Computed values

Compound; System; Functional; Remark; Binding-energy shift of the C 1s XPS peak relative to C attached to 3 H and one O in gaseous methyl alcohol [eV]
α-cristobalite SiO2(101) surface with 4.9 single silanol groups per nm²; "C atom (in C8H14HfNO; bonded to 3 H and O) of the adsorbed product of the step O-Hf(C5H5)(NMe2)2* + MeOH → O-Hf(C5H5)(NMe2)(OMe)* + HNMe2 (earlier: HfCp(NMe2)3 binds at O-H and loses NMe2 as HNMe2), coverage 0.61 per nm²"; PBEsol ΔSCF on r2SCAN+rVV10 geometries; "not checked against measurements; the product may have lower forms"; -0.58